1. SiI4 on hydroxylated monoclinic HfO2(-111) with 2.3 terminal and 2.3 bridging OH per nm², molecular adsorbate, areal density 0.76 nm⁻²: r2SCAN+rVV10 (remark: not checked against measurements; partly dissociated, with a bond stretched by over 18%; at best metastable, as a reacted form is lower in r2SCAN+rVV10) binding energy to the surface (negative if bound) -1.36 eV
2. diamond cubic Si in Fd-3m, Y_i, charge 0, spin 3/2, about Td symmetry, nucleus: Si with 4 Si at 2.35 Å, 5.97 Å from the atom with the most spin, mean of 12 alike: HSE (remark: the ground state is unsure; probably depends on the cell's size; the isotropic part lacks core polarization) isotropic HFCC of ²⁹Si -6.03 MHz, b(²⁹Si) (A∥ = a + 2b) -0.19 MHz
3. otherwise H-covered Ge(001)-2×1, with its top layer of Si, band of the twist of SiH2 bonded to two Ge (one mode per cell) at the reacting site before the step Cl* + H* → HCl(g) (with both atoms from the first of two neighbouring top atoms that aren't dimerised (SiH-Cl and SiH-H); each site atom also has an outer H), computational cell 2.6 nm² in area: rev-vdW-DF2 ω_harm 566 cm-1
4. gaseous CdF, name: cadmium monofluoride: binary-encounter-Bethe (BEB) theory on Hartree-Fock orbitals with an ωB97M-V threshold (remark: not checked against measurements) Maxwellian electron-impact ionization rate coefficient at T_e = 2 eV 1.7e-16 m³/s, Maxwellian electron-impact ionization rate coefficient at T_e = 3 eV 1.1e-15 m³/s, Maxwellian electron-impact ionization rate coefficient at T_e = 5 eV 6.3e-15 m³/s, Maxwellian electron-impact ionization rate coefficient at T_e = 10 eV 3.2e-14 m³/s
5. α-Al2O3 in R-3c, Ge on Al's site next to a vacancy of Al, charge -1, spin 1/2, about C1 symmetry, nucleus: O with 4 Al at 1.87 to 2.02 Å, 2.5 Å from the atom with the most spin: HSE net p-electron spin within the atom's projector augmented-wave sphere 0.091 electrons
6. the gas-phase reaction Ti(OtBu)4 + SiH4 → TiH(OtBu)3 + SiH3(OtBu): ωB97M-V//PBE0-D3(BJ) (remark: not checked against measurements) ΔH(298 K) of reaction 68.3 kJ mol⁻¹, ΔG_rxn at 298 K and 1 bar 57 kJ mol⁻¹, ΔG_rxn at 500 K and 1 bar 48 kJ mol⁻¹, ΔG_rxn at 700 K and 1 bar 38 kJ mol⁻¹
7. gaseous ClCO⁻, singlet, in loosely held pieces, anion of: chloroformyl radical: ωB97X-D3(BJ) zero-point energy E_ZP 0.153 eV
8. neutral Pt atom interacting with a neutral Pb atom in vacuum, lowest-lying state found, measured from the free-atom dissociation limit: scalar-relativistic LDA (remark: not checked against measurements; lacks spin-orbit coupling, which matters here) potential energy of interaction with the atoms 2 Å apart -2.339 eV, potential energy of interaction with the atoms 2.2 Å apart -4.976 eV
9. borophosphosilicate glass with three B and two P to 14 Si (modelled as Si28B6P4O75), reaction Si-O + H2 → Si-H + H-O of one molecule with one Si-O bond, at one 1.62 Å bond picked as typical, with the attacked Si bonded to 4 O, and the leaving O to 2 Si at an angle of 136° to the bond: PBE0-D3(BJ) on r2SCAN+rVV10 geometries (remark: not checked against measurements; the glass is a bond-switching model) energy of the pre-reaction complex relative to the gas-phase molecule and the bare glass 0.18 eV
10. *SiH3Cl → *SiH2Cl + *H on TaSi2(10-12) (Si-terminated): rev-vdW-DF2 (remark: this method missed its lab check; it probably has a faster way to split) forward barrier E_a,fwd, referenced to the adsorbed reactant 0.04 eV, apparent activation barrier, referenced to the gas-phase reactant -0.92 eV
11. water attack on SiH3-F with Si–F bond rupture in aqueous media, associative route in pure H₂O, 3 explicit waters in addition to the reactants: r2SCAN-D4/SMD//B3LYP-D4 (remark: this method missed its lab check) complexation free energy at 25 °C (reactant complex minus separated reactants) 19.6 kJ mol⁻¹, Gibbs energy change from the separated reactants to the first intermediate (adduct) at 25 °C 17.1 kJ mol⁻¹, Gibbs energy ΔG of the 2nd intermediate (addition complex) relative to the infinitely separated reactants at 25 °C 50.7 kJ mol⁻¹, relative Gibbs energy of the post-reaction complex (25 °C, separated reactants as zero) 19.0 kJ mol⁻¹
12. perovskite SrTiO3 with 1 Zr for Ti in 4 formula units, (110) film at -2% biaxial strain, space group P1: r2SCAN+rVV10 (remark: not checked against measurements; for one orientation of the dopants) maximum oxygen offset with respect to its site in the ideal structure 0.35 angstrom
13. vacuum-separated ZrO2 (-101) slab containing 8 cation layers and constructed from the monoclinic structure (space group P21/c), after adsorption of 3 HCl per 35 Å² on each of the two surfaces: r2SCAN+rVV10 (remark: not checked against measurements; sensitive to the arrangement of H; the k-mesh can miss a band edge) depth of the bulk conduction band minimum below the mean vacuum level of the two faces 4.34 eV
14. beta-MoB, J ⟂ [001] within the (100) surface plane, single crystal, Fuchs-Sondheimer-type diffuse surfaces with p = 0: r2SCAN + a Boltzmann size-effect model (remark: not checked against measurements; its bulk resistivity comes from a calculation that missed its lab check) 295 K resistivity of a square nanowire, 5 nm × 5 nm cross-section 29.3 μΩ-cm, 295 K resistivity of a square nanowire, 10 nm × 10 nm cross-section 20.5 μΩ-cm, 295 K resistivity of a square nanowire, 20 nm × 20 nm cross-section 16.2 μΩ-cm
15. WI4 adspecies on the Si termination of tetragonal WSi2(112): RPBE//rev-vdW-DF2 (remark: the same calculation in rev-vdW-DF2 missed its lab check; the surface itself rearranges; some starts fell apart, so it may be short-lived) ΔE_ads (negative for stable adsorption) -1.95 eV, ΔE_f (vs. W(s), HI(g), H2(g)) -2.28 eV
16. breakdown of Co(CO)2 already adsorbed on cobalt (0001) into Co(CO)* and CO*: r2SCAN+rVV10//rev-vdW-DF2 (remark: the same calculation in rev-vdW-DF2 missed its lab check) forward barrier E_a,fwd, referenced to the adsorbed reactant 0.21 eV